Calculated properties

| Compound | System | Method | Result |
|---|---|---|---|
| rocksalt GaN co-doped with 4.17% Zn on the cation sublattice and 4.17% O on the anion sublattice | fully relaxed, single Ga46Zn2N46O2 SQS | r²SCAN+rVV10 | average Bader charge of Ga 1.77 e; average Bader charge of Zn 1.24 e; average Bader charge of N -1.76 e; average Bader charge of O -1.39 e |
| w-AlN:Ga with Ga at 66.7% of cation sites | fully relaxed, single Ga32Al16N48 SQS | r²SCAN+rVV10 | average Bader charge of Ga 1.66 e; average Bader charge of Al 2.50 e; average Bader charge of N -1.94 e |
| w-GaN:B with B at 8.33% of cation sites | (0001) layer biaxially strained by +2%, one Ga44B4N48 quasirandom cell, no configurational averaging | r²SCAN+rVV10 | average Bader charge of Ga 1.66 e; average Bader charge of B 2.18 e; average Bader charge of N -1.70 e |
| nonpolar layered hexagonal GaN with its layers held flat and beryllium substituting for 8.33% of the cations and oxygen for 8.33% of the anions | fully relaxed, single Ga44Be4N44O4 SQS | r²SCAN+rVV10 | average Bader charge of Ga 1.71 e; average Bader charge of Be 1.75 e; average Bader charge of N -1.74 e; average Bader charge of O -1.47 e |
| zinc blende Ga0.75Sc0.25N with Gd on 8.33% of the cation sites | stress-free, one quasi-random Ga32Sc12Gd4N48 cell | r²SCAN+rVV10 | average Bader charge of Ga 1.61 e; average Bader charge of Sc 1.87 e; average Bader charge of Gd 1.86 e; average Bader charge of N -1.70 e |
| vacancy-compensated Ga-doped Hf0.5Zr0.5O2 in the antipolar Pbca structure, 6.25% Ga on cation sites, 1.56% V_O on O sites | epitaxially strained to the (001) plane of the polar phase at -2% biaxial strain, in its own lowest-energy orientation, single Hf15Zr15Ga2O63 SQS | r²SCAN+rVV10 | average Bader charge of Ga 2.00 e; average Bader charge of Hf 2.73 e; average Bader charge of Zr 2.68 e; average Bader charge of O -1.35 e |
| wurtzite GaN with Mg on 4.17% of the cation sites and Si on 4.17% of the cation sites | stress-free, one quasi-random Ga44Mg2Si2N48 cell | r²SCAN+rVV10 | average Bader charge of Ga 1.67 e; average Bader charge of Mg 1.70 e; average Bader charge of Si 3.14 e; average Bader charge of N -1.73 e |
| (Ca, Si)-codoped w-GaN with Ca on 16.7% and Si on 16.7% of cation sites | fully relaxed, single Ga32Ca8Si8N48 SQS | r²SCAN+rVV10 | average Bader charge of Ga 1.64 e; average Bader charge of Ca 1.45 e; average Bader charge of Si 3.12 e; average Bader charge of N -1.86 e |
| cubic (zinc blende) GaN with 12.5 cation% substitutional Ca and compensating N vacancies (4.17% of N sites) | fully relaxed, single Ga42Ca6N46 SQS | r²SCAN+rVV10 | average Bader charge of Ga 1.61 e; average Bader charge of Ca 1.44 e; average Bader charge of N -1.66 e |
| layered hexagonal phase of GaN with a boron cation fraction of 16.7%, constrained to stay flat | film constrained in plane to the (0001) net of the wurtzite phase, equibiaxial strain +1%, alloy modeled by one Ga40B8N48 SQS | r²SCAN+rVV10 | average Bader charge of Ga 1.68 e; average Bader charge of B 2.27 e; average Bader charge of N -1.78 e |
| orthorhombic antipolar ZrO2 (space group No. 61, Pbca) containing gallium on 12.5% and tantalum on 12.5% of its cation sites | fully relaxed, single Zr24Ga4Ta4O64 SQS | r²SCAN+rVV10 | average Bader charge of Ga 2.02 e; average Bader charge of Zr 2.69 e; average Bader charge of Ta 3.03 e; average Bader charge of O -1.32 e |
| w-GaN:Gd with Gd at 16.7% of cation sites | (0001) layer biaxially strained by +1%, one Ga40Gd8N48 quasirandom cell, no configurational averaging | r²SCAN+rVV10 | average Bader charge of Ga 1.63 e; average Bader charge of Gd 1.91 e; average Bader charge of N -1.68 e |